First-principles data

Task: estimate the HSE result for K2LaUTe4 (P2/m).
Answer: calculated E_g 1.2 eV